First-principles data

the wet-chemical oxidation of the Si-C bond in a SiOCH low-k dielectric (SiF3-CH3 cluster) by aqueous H2SO5 (1 mol dm⁻³ preassociated etchant, 3 further water molecules treated explicitly, oxidation in more than one elementary step) was studied in LC-ωPBE-D3(BJ)/SMD//B3LYP-D4 (remark: this method missed its lab check; in ωB97M-V/SMD it lies below a neighboring minimum, so is no barrier from that side), where its ΔG‡(TS1) vs. separated reactants (Si–O formation + H transfer, 25 °C) equals 69.3 kJ mol⁻¹.
Ta_i in cubic AsB (charge state +1, free-carrier scattering neglected, defect concentration 1 × 10²⁰ cm⁻³) was studied in r2SCAN + T-matrix and Boltzmann transport (remark: this method missed its lab check on dopants that give free carriers), where its avg. phonon-defect scattering rate (ΔIFC only, f = 1.5 THz) equals 6.2 ns⁻¹, its avg. phonon-defect scattering rate (ΔIFC only, f = 2 THz) equals 30 ns⁻¹, its avg. phonon-defect scattering rate (ΔIFC only, f = 3 THz) equals 140 ns⁻¹, its avg. phonon-defect scattering rate (ΔIFC only, f = 4 THz) equals 180 ns⁻¹, its avg. phonon-defect scattering rate (ΔIFC only, f = 6 THz) equals 130 ns⁻¹ and its avg. phonon-defect scattering rate (ΔIFC only, f = 8 THz) equals 110 ns⁻¹.
a Pca2_1 ZrO2 (111) slab in vacuum (5 cation layers) (polar c direction, ε∥ = -3% (biaxial), both faces bare, their signs taken from the polarization as cut) was studied in LDA on r2SCAN+rVV10 geometries (remark: not checked against measurements), where its ΔE_bulk of the parent crystal at the same strain vs. the strain-free m-phase (P21/c) equals 67.5 meV per cation.
Within rev-vdW-DF2, the dissociation of Al(CH3CH(CH2)CH3)2I* into Al(CH3CH(CH2)CH3)2* and I* on Al-terminated θ-CuAl2(001) (remark: this method missed its lab check; the top lies below the separated reactants or products) is found to have a forward barrier Ea,fwd, referenced to the adsorbed reactant of 0.14 eV and an apparent activation energy relative to the gas-phase reactant of -1.56 eV.
An N atom (bonded to C) of gaseous hydrogen cyanide (HCN) (isolated molecule) was studied in PBEsol ΔSCF on r2SCAN+rVV10 geometries, where its EB(N 1s) (E_vac = 0, calibrated to one experimental line) equals 406.78 eV and its shift in N 1s core ionisation energy relative to nitrogen attached to 3 H in NH3 gas equals 1.26 eV.
Within r2SCAN+rVV10, F-doped anatase TiO2 with 4 F substituting for O and 1 titanium vacancy per 8 formula units (most stable configuration found, fully relaxed cell) (remark: this method missed its lab check; these methods wrongly put other TiO2 phases below rutile) is found to have a relative phase energy E − E(rutile) of 45.9 meV per formula unit.
Within ωB97X-D3(BJ), gaseous HfFCl3⁻ (doublet, anion of: trichlorofluorohafnium) is found to have a largest chlorine–hafnium–fluorine bond angle of 144 °.
Within LAK on r2SCAN geometries, an O atom (bonded to 4 In; to 3 In and 1 Zn without the defect; 3.45 Å from the defect) at interstitial H (charge -1; as a hydroxyl; nearest metals Zn at 2.5 Å, In at 2.6 Å, In at 2.8 Å, In at 2.9 Å and In at 2.9 Å) in In-Zn-O in the amorphous phase (In:Zn at. ratio 5:1) (remark: such values missed their lab check; a learned potential made the glass; it may ionize in a larger cell; metals trap two of the electrons, and in HSE06 such forms are almost never as stable as charge +1; includes a lasting rearrangement of the glass) is found to have a ¹⁷O C_Q of 2.20 MHz.
the electron-induced heterolytic cleavage BBrI2 → BBrI⁺ + I⁻ in the gas phase was studied in CCSD(T)//ωB97X-D3(BJ) (remark: not checked against measurements), where its 0 K thermochemical limit for the reaction equals 7.29 eV.
The band of the rock of SiH3 bonded to Si (2 modes per cell) at the reacting site after the step Si2H6(g) → Si2H5* + H* (at two bonded surface atoms (bare Si and bare Si)) on Si(110) slab with H atoms on the remaining surface sites (1.3 nm² per periodic cell) was studied in rev-vdW-DF2 (remark: the product may have lower forms), where its intensity-weighted centroid of the harmonic frequencies equals 494 cm⁻¹.
Within transition-state theory on r2SCAN+rVV10, the reaction O-H* + O-HfCl3* → (O)2HfCl2* + HCl (later ligand exchange; following O-H* + HfCl4 → O-HfCl3* + HCl; the grafted Hf is bonded to one O and two OH of the surface) on hydroxylated α-Al2O3(0001), with 15.3 bridging OH per nm² (1.37 nm² cell) (remark: this method missed its lab check on barriers; a lower path may exist; the products lie above the transition state) is found to have a log10 k (k in s⁻¹) at 100 °C of -9.9, a log10 k (k in s⁻¹) at 200 °C of -5.1, a log10 k (k in s⁻¹) at 300 °C of -2.0 and a log10 k (k in s⁻¹) at 400 °C of 0.2.
Within CCSD(T)//ωB97X-D3(BJ), the gas-phase dissociative ionization e⁻ + SiHFClBr → SiFClBr⁺ + H + 2 e⁻ (remark: not checked against measurements) is found to have a 0 K thermochemical limit for the reaction of 11.98 eV.